Simulation summary

(2×1)-reconstructed Si(100) surface with each dimer capped by one OH and one H and all OH on the same side of the row, band of the bend of SiH bonded to three Si (8 modes per cell), 1.2 nm² cell | DFT (PBEsol) (remark: not checked against measurements) | surface-normal component of the infrared intensity per cell 2.7 km/mol